Calculations on orthorhombic Ga3P2As [Imm2] with LDA yield a computed smallest direct gap of 1.385 eV.